First-principles data

gas-phase reaction SiH3(SH) → SiH2 + H2S by transition-state theory on CCSD(T)//PBE0-D3(BJ) (remark: not checked against measurements; the saddle lies below the separated products) → common logarithm of the unimolecular rate coefficient in the high-pressure limit (s⁻¹), 200 °C -15.7, common logarithm of the unimolecular rate coefficient in the high-pressure limit (s⁻¹), 300 °C -10.5, common logarithm of the unimolecular rate coefficient in the high-pressure limit (s⁻¹), 400 °C -6.9
gas-phase reaction ZnH(CF3) → Zn + CHF3 by transition-state theory on r2SCAN-D4//PBE0-D3(BJ) (remark: not checked against measurements; the program warned about an electronic state) → common logarithm of the unimolecular rate coefficient in the high-pressure limit (s⁻¹), 200 °C -17.8, common logarithm of the unimolecular rate coefficient in the high-pressure limit (s⁻¹), 300 °C -12.2, common logarithm of the unimolecular rate coefficient in the high-pressure limit (s⁻¹), 400 °C -8.2